{"formula": "Si(110), with one H on each top Si atom", "case": "loss peak (mostly the Si-H stretch of SiH bonded to three Si) in the infrared difference spectrum (after less before, reacting groups only, field normal to the surface, 20 cm-1 line width) of the step Si-H* + SiMe3(NMe2) → Si-SiMe3* + HNMe2, 1.3 nm² cell", "xc": "r²SCAN+rVV10", "remark": "the product may have lower forms", "harm. freq. [1/cm]": 2147}
{"formula": "α-cristobalite SiO2(101) surface with 4.9 NH2/nm²", "case": "band of the symmetric N-H stretch of NH2 bonded to Si (4 modes per cell) at the reacting site after the step N-H* + HfCl4 → N-HfCl3* + HCl, cell area 1.6 nm²", "xc": "rev-vdW-DF2", "remark": "such values missed their lab check in r2SCAN+rVV10; one of several forms of this termination; the product may have lower forms", "harmonic vibrational frequency (intensity-weighted average) [1/cm]": 3356}
{"formula": "clean GaN(0001)-2×2 with Ga adatoms", "case": "gain peak (mostly the antisymmetric stretch of H bonded to two Ga) in the infrared difference spectrum (after less before, reacting groups only, field normal to the surface, 20 cm-1 line width) of the step H2(g) → H* + H* (at an adatom and the nearest rest atom (bare Ga and bare Ga)), cell area 1.0 nm²", "xc": "r²SCAN+rVV10", "remark": "the product may have lower forms", "harm. freq. [1/cm]": 1351}
{"formula": "otherwise H-passivated (110) surface of Ge", "case": "band of the bend of GeH bonded to three Ge (4 modes per cell) at the reacting site after the step SiH4(g) → SiH3* + H* (at two bonded surface atoms (bare Ge and bare Ge)), cell area 1.4 nm²", "xc": "DFT (PBEsol)", "remark": "the product may have lower forms", "harmonic vibrational frequency (intensity-weighted average) [1/cm]": 542}
{"formula": "Si0.5Ge0.5(001)(2×1) with chemisorbed H on all spectator sites", "case": "band of the umbrella of SiH3 bonded to Si (2 modes per cell) at the reacting site after the step Si2H6(g) → SiH3* + SiH3* (at the two atoms of one dimer (bare Si and bare Si)), cell area 2.5 nm²", "xc": "DFT (PBEsol)", "remark": "the product may have lower forms", "harmonic vibrational frequency (intensity-weighted average) [1/cm]": 804}
{"formula": "β-Si3N4(0001) surface terminated with 6.0 NH2 and 6.0 NH per nm²", "case": "band of the bend of NH bonded to Hf and Si (one mode per cell) at the reacting site after the step N-H* + Hf(MeCp)2Me(OMe) → N-Hf(MeCp)2(OMe)* + CH4, cell area 1.5 nm²", "xc": "r²SCAN+rVV10", "remark": "such values missed their lab check in r2SCAN+rVV10; the product may have lower forms", "harm. freq. [1/cm]": 1096}
{"formula": "gaseous AsOBr2⁺", "case": "singlet, rearranged, cation of: dibromooxoarsenic", "xc": "ωB97X-D3(BJ)", "harmonic vibrational wavenumber (mode 1 of 6, in increasing order) [1/cm]": 89, "harmonic vibrational wavenumber (mode 2 of 6, in increasing order) [1/cm]": 171, "harmonic vibrational wavenumber (mode 3 of 6, in increasing order) [1/cm]": 245, "harmonic vibrational wavenumber (mode 4 of 6, in increasing order) [1/cm]": 376, "harmonic vibrational wavenumber (mode 5 of 6, in increasing order) [1/cm]": 526, "harmonic vibrational wavenumber (mode 6 of 6, in increasing order) [1/cm]": 900}
{"formula": "4H-SiC", "case": "C_Si–P_Si pair, 4H polytype, charge +1, C1 symmetry, local vibrational mode: the 6th highest of 7, mostly of atoms other than the defect's C and P, in a phonon gap", "xc": "DFT (r2SCAN)", "remark": "its lab check passed, but had no case like this", "harm. freq. [1/cm]": 688, "harmonic frequency with ¹³C substituted for ¹²C at the defect C atom [1/cm]": 685, "ω_harm (¹²C → ¹³C at one C 1.68 Å from defect C) [1/cm]": 676}
{"formula": "gaseous SiBrI⁺", "case": "doublet, cation of: bromoiodosilylene", "xc": "ωB97X-D3(BJ)", "harmonic vibrational wavenumber (mode 1 of 3, in increasing order) [1/cm]": 106, "harmonic vibrational wavenumber (mode 2 of 3, in increasing order) [1/cm]": 367, "harmonic vibrational wavenumber (mode 3 of 3, in increasing order) [1/cm]": 556}
{"formula": "gaseous AsFBr2", "case": "name: dibromofluoroarsine", "xc": "ωB97X-D3(BJ)", "harmonic vibrational wavenumber (mode 1 of 6, in increasing order) [1/cm]": 107, "harmonic vibrational wavenumber (mode 2 of 6, in increasing order) [1/cm]": 187, "harmonic vibrational wavenumber (mode 3 of 6, in increasing order) [1/cm]": 208, "harmonic vibrational wavenumber (mode 4 of 6, in increasing order) [1/cm]": 318, "harmonic vibrational wavenumber (mode 5 of 6, in increasing order) [1/cm]": 325, "harmonic vibrational wavenumber (mode 6 of 6, in increasing order) [1/cm]": 694}
{"formula": "hydroxyl-terminated α-Al2O3(0001) (15.3 μ-OH/nm²)", "case": "band of the bend of OH bonded to two Al (the 4th highest in wavenumber of 4 such; one mode per cell) at the reacting site after the step O-H* + O-HfCl3* → (O)2HfCl2* + HCl (earlier: HfCl4 binds at O-H and loses Cl as HCl), cell area 1.4 nm²", "xc": "rev-vdW-DF2", "remark": "such values missed their lab check in r2SCAN+rVV10; the product may have lower forms; less sure, as it couples to atoms that were held", "harm. freq. [1/cm]": 749}
{"formula": "ZnGaInO4", "sg": "P2/m", "case": "N_O–V_In pair, Ga and Zn ordered in rows, charge +2, C1 symmetry, local vibrational mode: the 2nd highest of 3, an asymmetric O-N-O stretch", "xc": "PBEsol at r²SCAN's lattice", "remark": "its lab check passed, but had no case like this", "harm. freq. [1/cm]": 1188}